With MACE-MPA-0 (machine-learned potential), we obtain for Rh4NiAgAl6 [C2/m] a formation energy per atom of -0.8 eV per atom.